Computed values

Calculations on C2H4(ads) → 2 CH2(ads) on NiAl(100) with Al termination with optB88-vdW//rev-vdW-DF2 (remark: not checked against measurements) yield an energy of reaction with all species adsorbed separately of -0.49 eV.
With r2SCAN+rVV10//rev-vdW-DF2, we obtain for the dissociation step acacH(ad) → acac(ad) + H(ad) on the Ir(100) facet (Hacac: acetylacetone (enol), acac: acetylacetonate) (remark: not checked against measurements) an energy of reaction with all species adsorbed separately of -0.19 eV.
Calculations on the reaction C2H2* → 2 CH* on Al/Cu-terminated η2-CuAl(001) (axes b < c < a) with optB88-vdW//rev-vdW-DF2 (remark: not checked against measurements) yield an energy of reaction with all species adsorbed separately of 0.34 eV.
With optB88-vdW//rev-vdW-DF2, we obtain for the reaction Mo(NH3)(PF3)5* → Mo(NH2)(PF3)5* + H* on Mo/N-terminated β-Mo2N(001) (remark: this method puts whole depositions too far uphill) an energy of reaction with all species adsorbed separately of -0.91 eV.
Calculations on the reaction Al(N(CH3)2)3I* → Al(N(CH3)2)2I* + N(CH3)2* on Al/Cu-terminated θ-CuAl2(101) with r2SCAN+rVV10//rev-vdW-DF2 (remark: this method puts whole depositions too far uphill) yield an energy of reaction with all species adsorbed separately of -0.84 eV.
With r2SCAN+rVV10//rev-vdW-DF2, we obtain for the reaction NiCl2* + H* → NiCl* + HCl* on Ni/Si-terminated NiSi(010) (axes b < a < c) (remark: this method puts whole depositions too far uphill) an energy of reaction with all species adsorbed separately of 1.21 eV.
With rev-vdW-DF2, we obtain for the reaction AlBrI2* → AlBrI* + I* on Al-terminated D023-ZrAl3(110) (remark: this method puts whole depositions too far uphill) an energy of reaction with all species adsorbed separately of -0.17 eV.
With rev-vdW-DF2//r2SCAN+rVV10, we obtain for the etch step (*N)2(*NH)Si(NH2) + HF(g) + HF(g) → (*N)(*NH)SiF(NH2) + *NH + HF(g) (HF breaking the Si-N back bond (to *N), with a second HF as the proton's relay) on Si3N4(0001) (β phase) covered by NH2 at 6.0 per nm² and NH at 6.0 per nm² (cell area 1.50 nm²) (remark: not checked against measurements) an energy change of reaction, separated reactants to products after desorption of 0.76 eV, an overall reaction energy at the most favorable site found, separated reactants to separated products of -0.27 eV and an energy of the adsorbed product state with respect to the separated reactants of 0.47 eV.
With rev-vdW-DF2, we obtain for CH2C(OH)CHCO* → CH2C(O)CHCO* + H* on Rh(100) (remark: not checked against measurements) an energy of reaction with all species adsorbed separately of -0.58 eV.
With optB88-vdW//rev-vdW-DF2, we obtain for CH3CCHCCH2(ads) → CH2CCHCCH2(ads) + H(ads) on RuAl(100) (Al termination, Al precoverage 7.4 nm⁻²) (A = 1.07 nm²) (remark: not checked against measurements) an energy of reaction with all species adsorbed separately of 0.20 eV.
Calculations on HfNBr3* → HfBr3* + N* on the Hf/N-terminated HfN(100) surface with optB88-vdW//rev-vdW-DF2 (remark: this method puts whole depositions too far uphill) yield an energy of reaction with all species adsorbed separately of 2.83 eV.
Calculations on the etch step *RuOCl2 + *Cl → RuOCl3(g) (the Ru is an adatom, and takes Cl from the terrace) on Ru(10-10) whose terrace holds 1.1 Cl atoms per nm² (cell area 0.92 nm²) with r2SCAN+rVV10 (remark: not checked against measurements; r2SCAN+rVV10's magnetism here may be an artefact; the open-shell product is less sure) yield an energy of reaction with the products at infinite separation of 8.27 eV.
Calculations on the reaction P-O + H2S → P-SH + H-O of one molecule with one P-O bond in P-doped silica glass (PSG, atomic P/Si = 1/8, Si32P4O74 supercell) (attack on P with 4 O ligands, at one bond of length 1.58 Å selected for a low TS, leaving O attached to 1 P and 1 Si at 143° relative to the bond) with PBE0-D3(BJ) on r2SCAN+rVV10 geometries (remark: the same calculation in r2SCAN+rVV10 missed its lab check on reaction energies; the glass is a bond-switching model) yield a ΔrE relative to the infinitely separated molecule and glass, negative if exoergic of -0.12 eV.
With optB88-vdW//rev-vdW-DF2, we obtain for the reaction AlH(iPr-amd)* → AlH* + iPr-amd* on Co(0001) (iPr-amd: N,N'-diisopropylacetamidinate) (remark: this method puts whole depositions too far uphill) an energy of reaction with all species adsorbed separately of -0.02 eV.
With rev-vdW-DF2, we obtain for the elementary step AlH2F* + * → AlHF* + H* on Ni2Al3(10-11) with Al termination (remark: this method puts whole depositions too far uphill) an energy of reaction with all species adsorbed separately of 0.09 eV.
Calculations on the reaction Sr-O + HF → Sr-F + H-O of one molecule with one Sr-O bond in SrTiO3 in the amorphous state (site: one bond selected for low TS energy, length: 2.66 Å, attacked Sr neighbours: 7 O, leaving O neighbours: 1 Ti + 3 Sr, angles to the bond at O: 81°, 107°, 136°) with r2SCAN+rVV10 (remark: this method missed its lab check on reaction energies; a learned potential made the glass; other bonds change too; the search is unsure in glasses with a metal; the molecule falls apart with no barrier; the attacked bond doesn't fully break) yield a ΔrE relative to the infinitely separated molecule and glass, negative if exoergic of -1.52 eV.